Simulation summary

compound & system & functional & remark & E_LUMO − E_vac of the slab (after the step, any gaseous product desorbed) [eV] \\
\hline
non-crystalline SiO2 bearing 4.1 fluorine atoms per nm² & etch step (*O)2SiF2 + HF(g) + HF(g) → (*O)SiF3 + *OH + HF(g) (HF breaking the Si-O back bond, with a second HF as the proton's relay; once the site has reacted with 1 HF), central Si with r(Si–F) = 1.56, 1.57 Å and r(Si–O) = 1.60, 1.60 Å before reaction, scissile bond 1.60 Å, A_cell = 1.45 nm² & r2SCAN+rVV10 & one edge is a state of the slab's back; one patch of a glass that a learned potential made; one site of one small amorphous model; the surface is metastable, as it has a lower form & -2.14 \\
Si(110), with one F on each top Si atom & etch step (*Si)(*SiF)2SiF + H2O(g) → (*Si)(*SiF)2Si(OH) + HF(g) (H2O replacing F), 1.25 nm² cell & HSE06-D3(BJ)//r2SCAN+rVV10 & its k-points omit Γ, so the gap may be too wide & -4.81 \\